Formula, Space group, System, Functional, Result, experimental value
orthorhombic Ge2I3S2Sb, Cmcm, P = 2 GPa, DFT (PBEsol), average electron effective mass 0.20 m_0, -
FeSi2, P4/mmm, +1.5% uniaxial strain along [100], PET-OMat-S (machine-learned potential), lowest zone-center optical phonon frequency (negative if imaginary) 210.7 cm-1, -
KScTi2O6, I-42m, -, PBE+U, computed band-gap energy 2.54 eV, -
tetragonal PbSnTe2, P4/mmm, "uniaxially strained by +2.4% along [001], zero transverse strain", DFT (r2SCAN), average nearest-neighbor distance 3.229 Å; distance from lead to the closest atom in its first coordination shell 3.229 Å; longest Pb–X distance (X = first-shell neighbor) 3.307 Å, -
rhombohedral Ga5InN6, R3, "biaxial ε∥ = +1.6%, (11-20) plane", DFT (PBE), V/N 12.7 Å³/atom, -
A-type lanthanum sesquioxide, -, -, DFT (PBEsol), computed band-gap energy 3.78 eV, band gap = 6.0 eV (approximate)
rhombohedral Li16N8OTa2, R-3, "+1.5% (0001) biaxial strain, out-of-plane dimension fixed", DFT (PBE), average nearest-neighbor distance 2.027 Å; distance from oxygen to the closest atom in its first coordination shell 1.952 Å; longest O–X distance (X = first-shell neighbor) 2.074 Å, -
trigonal AlAsGa2P2, P3m1, -2% strain applied along the [1-100] axis, DFT (PBEsol), lattice constant a 3.850 Å; c-axis lattice parameter 9.597 Å; density ρ 4.035 g/cm^3; average nearest-neighbor distance 2.365 Å; distance from gallium to the closest atom in its first coordination shell 2.355 Å; longest Ga–X distance (X = first-shell neighbor) 2.446 Å, -